Simulation summary

WRh2Ni (I4/mmm) / AM05 / density of states within about 0.4 eV of the Fermi level: 0.947 states/eV per atom
orthorhombic Au2InSb (Amm2) / hybrid DFT (HSE06) / density of states within about 0.4 eV of the Fermi level: 0.335 states/eV per atom
trigonal WCrZn2N4 (P3m1), 2 + 2 superlattice / DFT (r2SCAN) / density of states within about 0.4 eV of the Fermi level: 0.117 states/eV per atom
rhombohedral Sc4CdMgO2 (R-3m), 1 + 1 superlattice / MS-PBEl / density of states within about 0.4 eV of the Fermi level: 0.582 states/eV per atom
PtRhIn4 (P4/mmm), 1 + 1 superlattice / MS0 / density of states within about 0.4 eV of the Fermi level: 0.444 states/eV per atom
monoclinic Bi2CuFe3Sb2Te4 (Pm), 1 + 1 superlattice / hybrid DFT (HSE06) (remark: not the ground state) / density of states within about 0.4 eV of the Fermi level: 0.127 states/eV per atom / spin polarisation near the Fermi level: -45.95 % / largest spin moment on one atom: 2.981 μB
monoclinic GaAl2WTiHf (Cm), 1 + 1 superlattice / rMS-RPBEl / density of states within about 0.4 eV of the Fermi level: 0.633 states/eV per atom
tetragonal Gd2SbO2 (I4/mmm) / SOGGA / density of states within about 0.4 eV of the Fermi level: 0.147 states/eV per atom / spin polarisation near the Fermi level: -6.35 % / largest spin moment on one atom: 6.773 μB
orthorhombic Ga2Al2N2PAs (Amm2), 1 + 1 superlattice / PBEsol+D3(BJ) / density of states within about 0.4 eV of the Fermi level: 0.097 states/eV per atom
TiCoPtAl (Pmma) / LAK (remark: doubtful: the average over energy may be far from the value at the Fermi level itself, and can even change the other way) / density of states within about 0.4 eV of the Fermi level: 0.671 states/eV per atom
monoclinic Sn2In2AuSb (P2/m), 1 + 1 superlattice / r2SCAN+D3(BJ)-ATM / density of states within about 0.4 eV of the Fermi level: 0.384 states/eV per atom
monoclinic Cd2Sn2SeSTe2 (Pm) / r2SCAN+rVV10 / density of states within about 0.4 eV of the Fermi level: 0.165 states/eV per atom